DFT results

| compound | case | method | remark | result |
|---|---|---|---|---|
| fluorinated monoclinic HfO2(001) surface with 7.6 bridging F atoms per nm² | C atom (bonded to H, 2 C and Ru; one of 7 alike) of intact adsorbed Ru(EtCp)2, surface coverage 0.95 nm⁻² | r2SCAN ΔSCF on r2SCAN+rVV10 geometries | not checked against measurements; one of several forms of this termination; the surface is metastable, as it has a lower form | core-level C 1s binding-energy shift (relative to C bonded to H, 2 C and Ru in gaseous Ru(EtCp)2, a mean over 7 such atoms) 0.12 eV; initial-state part of the C 1s shift (relative to C bonded to H, 2 C and Ru in gaseous Ru(EtCp)2, a mean over 7 such atoms) 0.88 eV; final-state (screening) part of the C 1s shift (relative to C bonded to H, 2 C and Ru in gaseous Ru(EtCp)2, a mean over 7 such atoms) -0.76 eV |
| (0001)-oriented β-Si3N4 with surface concentrations of 6.0 × 10¹⁴ NH2/cm² and 6.0 × 10¹⁴ NH/cm² | C atom (in a molecule with no bond to the surface; bonded to 4 C) of intact adsorbed tBuCOOH, surface coverage 0.67 nm⁻² | HSE06 ΔSCF on r2SCAN+rVV10 geometries | not checked against measurements | core-level C 1s binding-energy shift (relative to C bonded to 4 C in gaseous tBuCOOH) -1.74 eV |
| bare cubic TaN(100), distorted | C atom (bonded to 2 H, N and C; one of 4 alike) of intact adsorbed Hf(NEtMe)4, coverage 0.65 per nm² | r2SCAN ΔSCF on r2SCAN+rVV10 geometries | not checked against measurements; the thin slab distorts; the surface is metastable, as it has a lower form; the slab is probably too thin, so it may be 0.4 eV off; the hole is probably overscreened in this small cell | core-level C 1s binding-energy shift (relative to C bonded to 2 H, N and C in gaseous Hf(NEtMe)4, after adding the adsorbate-free surface's work function) -0.92 eV; final-state (screening) part of the C 1s shift (relative to C bonded to 2 H, N and C in gaseous Hf(NEtMe)4, after adding the adsorbate-free surface's work function) -1.95 eV |
| bare W(110) | C atom (bonded to 2 H, N and C; one of 3 alike) of intact adsorbed NEt3, coverage 0.88 per nm² | r2SCAN ΔSCF on r2SCAN+rVV10 geometries | not checked against measurements | core-level C 1s binding-energy shift (relative to C bonded to 2 H, N and C in gaseous NEt3, after adding the adsorbate-free surface's work function) -0.42 eV; initial-state part of the C 1s shift (relative to C bonded to 2 H, N and C in gaseous NEt3, after adding the adsorbate-free surface's work function) 2.03 eV; final-state (screening) part of the C 1s shift (relative to C bonded to 2 H, N and C in gaseous NEt3, after adding the adsorbate-free surface's work function) -2.45 eV |
| bare RuAl(110) | C atom (bonded to H and 2 C, and to Ru of the surface; one of 4 alike) of intact adsorbed benzotriazole, coverage 1.00 per nm² | RPBE ΔSCF on r2SCAN+rVV10 geometries | not checked against measurements | core-level C 1s binding-energy shift (relative to C bonded to H and 2 C in gaseous benzotriazole, a mean over 4 such atoms, after adding the adsorbate-free surface's work function) -1.49 eV |
| bare β-Ga2O3(010) | C atom (in C3H9Si; bonded to 3 H and Si; one of 3 alike) of the adsorbed product of the step SiMe3(NMe2) → SiMe3* + NMe2*, coverage 0.73 per nm² | HSE06 ΔSCF on r2SCAN+rVV10 geometries | not checked against measurements; the surface is metastable, as it has a lower form; the product may have lower forms | EB(C 1s) − EB(C 1s of C bonded to 3 H and one Si in SiMe3(NMe2) gas) 0.28 eV |
| bare GaN(10-10) | C atom (in C4H13N2Si; bonded to 3 H and N; C-N 1.45 Å; one of 2 alike) of reacted SiH(NMe2)3 (split into C4H13N2Si (on Ga and N) and C2H6N (on Ga)), coverage 1.01 per nm² | PBEsol ΔSCF on r2SCAN+rVV10 geometries | not checked against measurements; other products may be lower | C 1s binding energy shift with respect to C bound to 3 H and one N in gaseous tris(dimethylamino)silane -0.47 eV |
| bare Ir(111) | C atom (in C4H13NSi2; bonded to 3 H and Si; one of 4 alike) of reacted SiMe3(NHSiMe3) (split into C4H13NSi2 (on Ir) and 2 × CH3 (on Ir)), coverage 0.98 per nm² | PBEsol ΔSCF on r2SCAN+rVV10 geometries | not checked against measurements; other products may be lower; a charge-transfer final state, so the main line may lie higher | core-level C 1s binding-energy shift (relative to C bonded to 3 H and Si in gaseous SiMe3(NHSiMe3), after adding the adsorbate-free surface's work function) 0.08 eV |
| AlN(10-10) surface with every topmost Al capped by one OH and every topmost N by one H | C atom (bonded to 3 H and In; one of 3 alike) of intact adsorbed InMe3, surface coverage 1.08 nm⁻² | PBEsol ΔSCF on r2SCAN+rVV10 geometries | not checked against measurements; the surface is metastable, as it has a lower form | C 1s core-level shift (CLS) referenced to C with 3 H and one In as bonded neighbors in the free TMIn molecule -1.53 eV |
| diamond (carbon) | S-Al pair (S_C–Al_C), charge +1, atom: C with 3 C at 1.52 to 1.54 Å and 1 S at 1.70 Å, 1.7 Å from the defect | PBEsol ΔSCF on r2SCAN geometries | such values missed their lab check; one k-point can split like atoms by about 0.3 eV | ΔEB(C 1s) relative to the perfect crystal 1.44 eV |
| wurtzite ZnO(10-10) hydroxylated to 3.0 terminal and 3.0 bridging OH plus 3.0 adsorbed H2O per nm² | C atom (in C9H24HfN3; bonded to 3 H and N; 1.7 Å above the adsorbate-free surface's top heavy atom; one of 2 alike) of the adsorbed product of the step O-H* + Hf(NEtMe)4 → O-Hf(NEtMe)3* + HNEtMe, surface coverage 0.75 nm⁻² | PBEsol ΔSCF on r2SCAN+rVV10 geometries | not checked against measurements; the product may have lower forms | C 1s CLS referenced to C bonded to 3 H and N in free Hf(NMeEt)4, average of 4 like atoms -1.28 eV |
| hydroxyl-terminated α-Al2O3(0001) at a bridging OH coverage of 15.3 nm⁻² | C atom (bonded to 3 H and N; one of 8 alike) of intact adsorbed Zr(NMe2)4, surface coverage 0.73 nm⁻² | HSE06 ΔSCF on r2SCAN+rVV10 geometries | not checked against measurements | ΔEB C 1s relative to Zr(NMe2)4 in the gas phase, C with 3 H and N neighbours, averaged over 8 atoms -1.23 eV |
| α-cristobalite SiO2(101) with 4.9 Q³ silanols/nm² | C atom (in a molecule with no bond to the surface; bonded to 3 H and C; one of 2 alike) of intact adsorbed Hf(MeCp)2Me(OMe), surface coverage 0.61 nm⁻² | r2SCAN ΔSCF on r2SCAN+rVV10 geometries | not checked against measurements | core-level C 1s binding-energy shift (relative to C bonded to 3 H and C in gaseous Hf(MeCp)2Me(OMe)) -0.28 eV |
| 4H-carborundum | Si-site vanadium complexed with Si-site B, 4H polytype, charge 0, on the Si site with 4 C at 1.89 to 1.90 Å and the Si site with 4 C at 1.88 to 1.89 Å, atom: C with 1 B at 1.82 Å, 1 V at 1.90 Å and 2 Si at 1.90 Å, 1.8 Å from the defect | PBEsol ΔSCF on r2SCAN geometries | such values missed their lab check | carbon 1s core-electron binding energy minus its value at the same site in the defect-free lattice -0.15 eV; C 1s XPS chemical shift vs. the mean of all carbon sites in the defect-free crystal -0.18 eV |
| bare Cu(111) surface | C atom (bonded to N and 3 C) of intact adsorbed tBuNHNH2, surface coverage 1.14 nm⁻² | r2SCAN ΔSCF on r2SCAN+rVV10 geometries | not checked against measurements; the hole is probably overscreened in this small cell | core-level C 1s binding-energy shift (relative to C bonded to N and 3 C in gaseous tBuNHNH2, after adding the adsorbate-free surface's work function) 0.51 eV; final-state (screening) part of the C 1s shift (relative to C bonded to N and 3 C in gaseous tBuNHNH2, after adding the adsorbate-free surface's work function) -1.83 eV |
| Ru(0001), with a full layer of H in fcc hollows | C atom (bonded to N and 3 C; one of 2 alike) of intact adsorbed SiH2(NHtBu)2, coverage 0.63 per nm² | RPBE ΔSCF on r2SCAN+rVV10 geometries | not checked against measurements; at best metastable, as a reacted form is lower; a charge-transfer final state, so the main line may lie higher | core-level C 1s binding-energy shift (relative to C bonded to N and 3 C in gaseous SiH2(NHtBu)2, after adding the adsorbate-free surface's work function) -0.47 eV |
| clean Ge(100)-p(2×2) surface with asymmetric dimers | C atom (bonded to O and 2 Co) of intact adsorbed dicobalt hexacarbonyl tert-butylacetylene, surface coverage 0.78 nm⁻² | HSE06 ΔSCF on r2SCAN+rVV10 geometries | not checked against measurements; partly dissociated, with a bond stretched by over 18%; less sure, as electrons probably drifted into a level that the hole pulls down | core-level C 1s binding-energy shift (relative to C bonded to O and Co in gaseous CCTBA, a mean over 6 such atoms) -1.84 eV |
| SiO2/4H-SiC structure (polar faces) after nitridation | C atom (bonded to 4 Si at 1.86 to 1.92 Å; 2.4 Å from the defect's centre; 3.3 Å into the 4H-SiC from the interface at the C face (000-1) of 4H-SiC) at interstitial H (charge -1; 2.1 Å into the 4H-SiC from the interface at the C face (000-1) of 4H-SiC) in a stack | r2SCAN ΔSCF on HSE06 geometries | atoms' shifts narrowly missed their lab check; one small model of the interface | C 1s binding energy shift with respect to the average in the interior of defect-free 4H-SiC -0.43 eV |
| bare Ti(0001) | C atom (in C6H12NSi2; bonded to 3 H and Si; C-Si 1.87 Å; one of 2 alike) of reacted SiMe3(NHSiMe3) (split into C6H12NSi2 (on Ti) and 7 × H (on Ti)), coverage 0.84 per nm² | r2SCAN ΔSCF on r2SCAN+rVV10 geometries | not checked against measurements; other products may be lower; the hole is probably overscreened in this small cell; a charge-transfer final state, so the main line may lie higher | core-level C 1s binding-energy shift (relative to C bonded to 3 H and Si in gaseous SiMe3(NHSiMe3), after adding the adsorbate-free surface's work function) -0.59 eV; final-state (screening) part of the C 1s shift (relative to C bonded to 3 H and Si in gaseous SiMe3(NHSiMe3), after adding the adsorbate-free surface's work function) -1.72 eV |
| hydroxylated (111)-oriented slab of bixbyite Y2O3 with 3.1 bridged OH groups per nm² | C atom (in C3H9Si; bonded to 3 H and Si; C-Si 1.88 Å) of reacted SiMe3Cl (split into C3H9Si (on O) and Cl (on Y)), surface coverage 0.52 nm⁻² | r2SCAN ΔSCF on r2SCAN+rVV10 geometries | not checked against measurements; other products may be lower | C 1s XPS chemical shift vs. C bonded to 3 H and one Si in gas-phase TMCS -1.51 eV; initial-state effect on the C 1s CLBE shift, referenced to C bonded to 3 H and Si in SiMe3Cl vapor -0.59 eV; final-state (screening) part of the C 1s shift relative to C bonded to 3 H and Si in gaseous SiMe3Cl -0.92 eV |
| (111)-oriented CoSi2 with a bare surface ending in the atomic planes Si, Co, Si | C atom (bonded to 3 H and N) of intact adsorbed HNEtMe, surface coverage 0.91 nm⁻² | RPBE ΔSCF on r2SCAN+rVV10 geometries | not checked against measurements | core-level C 1s binding-energy shift (relative to C bonded to 3 H and N in gaseous HNEtMe, after adding the adsorbate-free surface's work function) -0.18 eV |
| amorphous InGaZnO4 with 6.9 OH per nm² | C atom (bonded to 2 H and 2 C) of intact adsorbed (3-dimethylaminopropyl)dimethylindium, coverage 0.86 per nm² | HSE06 ΔSCF on r2SCAN+rVV10 geometries | not checked against measurements; one small patch, and a learned potential made the glass; the surface is metastable, as it has a lower form; partly dissociated, with a bond stretched by over 18%; a bond of the surface opens | core-level C 1s binding-energy shift (relative to C bonded to 2 H and 2 C in gaseous InMe2(dmp)) -0.79 eV |
| clean (001)-oriented C54 TiSi2 surface | C atom (in C3H9Si; bonded to 3 H and Si, and to Ti of the surface) of reacted SiMe3(OMe) (split into C3H9Si (on Si and Ti) and CH3O (on Ti)), surface coverage 0.64 nm⁻² | RPBE ΔSCF on r2SCAN+rVV10 geometries | not checked against measurements; the thin slab distorts; the surface is metastable, as it has a lower form; other products may be lower | core-level C 1s binding-energy shift (relative to C bonded to 3 H and Si in gaseous SiMe3(OMe), after adding the adsorbate-free surface's work function) -1.65 eV |
| bare Mo(110) surface | C atom (bonded to O and 3 C; C-O 1.42 Å, C-C 1.53 Å) of intact adsorbed Hf(OtBu)4, surface coverage 0.65 nm⁻² | RPBE ΔSCF on r2SCAN+rVV10 geometries | not checked against measurements; the hole is probably overscreened in this small cell; a charge-transfer final state, so the main line may lie higher | core-level C 1s binding-energy shift (relative to C bonded to O and 3 C in gaseous Hf(OtBu)4, after adding the adsorbate-free surface's work function) -0.33 eV |
| hydroxylated (111)-oriented slab of bixbyite In2O3 with 3.4 bridged OH groups per nm² | C atom (in C2H6InO3; bonded to 3 H and In) of the adsorbed product of the step O-InMe2* + O3 → O-InMe(CH2-OOOH)* (earlier: InMe3 binds at O-H and loses Me as CH4), surface coverage 0.56 nm⁻² | HSE06 ΔSCF on r2SCAN+rVV10 geometries | not checked against measurements; the product may have lower forms | C 1s core-level shift (CLS) referenced to C with 3 H and one In as bonded neighbors in the free TMIn molecule -0.52 eV |
| clean monoclinic ZrO2(001) slab | C atom (in C5H7O2; bonded to H and 2 C) of reacted acetylacetone (enol) (split into C5H7O2 (on Zr) and H (on O)), surface coverage 0.93 nm⁻² | r2SCAN ΔSCF on r2SCAN+rVV10 geometries | not checked against measurements; the surface is metastable, as it has a lower form; other products may be lower | C 1s core-electron binding energy shift (ΔCEBE) from the C whose bonded neighbours are H and 2 C in gas-phase H(acac) 0.17 eV; initial-state part of the C 1s shift (relative to C bonded to H and 2 C in gaseous Hacac) 1.40 eV; final-state (screening) part of the C 1s shift (relative to C bonded to H and 2 C in gaseous Hacac) -1.23 eV |
| bare Rh(111) | C atom (bonded to 3 H and C; one of 2 alike) of intact adsorbed iPrOH, coverage 1.01 per nm² | r2SCAN ΔSCF on r2SCAN+rVV10 geometries | not checked against measurements | core-level C 1s binding-energy shift (relative to C bonded to 3 H and C in gaseous iPrOH, a mean over 2 such atoms, after adding the adsorbate-free surface's work function) -0.95 eV; initial-state part of the C 1s shift (relative to C bonded to 3 H and C in gaseous iPrOH, a mean over 2 such atoms, after adding the adsorbate-free surface's work function) 1.21 eV; final-state (screening) part of the C 1s shift (relative to C bonded to 3 H and C in gaseous iPrOH, a mean over 2 such atoms, after adding the adsorbate-free surface's work function) -2.16 eV |
| hydroxylated anatase TiO2(001) surface (4.7 terminal OH/nm²) | C atom (bonded to 2 H and 2 C; one of 2 alike) of intact adsorbed trimethyl(pyrrolidino)silane, surface coverage 0.78 nm⁻² | PBEsol ΔSCF on r2SCAN+rVV10 geometries | not checked against measurements; the real surface's full reconstruction is left out; at best metastable, as a reacted form is lower | core-level C 1s binding-energy shift (relative to C bonded to 2 H and 2 C in gaseous SiMe3(NC4H8)) -0.42 eV |
| bare zinc-blende ZnS(110) | C atom (bonded to 3 H and C) of intact adsorbed EtSH, surface coverage 0.82 nm⁻² | HSE06 ΔSCF on r2SCAN+rVV10 geometries | not checked against measurements | Eb(C 1s) − Eb(1s of C bonded to 3 H and C in gaseous EtSH) -0.32 eV |
| gaseous hexafluorobutadiene (C4F6) | C atom (bonded to 2 F and C; one of 2 alike), molecule in vacuo | all-electron r2SCAN ΔSCF on r2SCAN+rVV10 geometries | - | carbon 1s core-electron binding energy shift (ΔCEBE) from C bonded to 4 H in gaseous CH4 5.10 eV |
| bare Pt(111) surface | C atom (bonded to H and 2 O) of intact adsorbed HCOOH, surface coverage 0.94 nm⁻² | r2SCAN ΔSCF on r2SCAN+rVV10 geometries | not checked against measurements | ΔBE(C 1s) vs. C bonded to H and 2 O in HCOOH(g) (adsorbate-free surface work function added) -2.34 eV; initial-state part of the C 1s shift (relative to C bonded to H and 2 O in gaseous HCOOH, after adding the adsorbate-free surface's work function) 1.63 eV; final-state (screening) part of the C 1s shift (relative to C bonded to H and 2 O in gaseous HCOOH, after adding the adsorbate-free surface's work function) -3.97 eV |
| MgO(100) (clean surface) | C atom (bonded to 3 H and N; one of 4 alike) of intact adsorbed W(NtBu)2(NMe2)2, surface coverage 0.57 nm⁻² | PBEsol ΔSCF on r2SCAN+rVV10 geometries | not checked against measurements | shift in C 1s binding energy relative to C bonded to 3 H and N in gaseous BTBMW -1.08 eV |